compound, space group, system, functional, remark, result
IrNi₃GeSi₃, "Pm, monoclinic", -, LAK, doubtful: it includes the strain energy of another functional's geometry, heat of formation -0.37 eV/atom
PdNiSi₂, "Pmn2₁, orthorhombic", (010) plane strained biaxially by +1%, DFT-LDA, -, density of states at the Fermi level 0.291 states/eV per atom; strain energy per atom 2.366 meV atom⁻¹; avg. in-plane stress (+ = tension) 2.871 GPa
TiCoRu₃Si₁₀, "R3m, rhombohedral", -, AM05, doubtful: it includes the strain energy of another functional's geometry, heat of formation -0.41 eV/atom
TiNb₂N₃, "P4/mmm, tetragonal", -, r2SCAN meta-GGA, -, cell volume per atom 10.6 Å^3/atom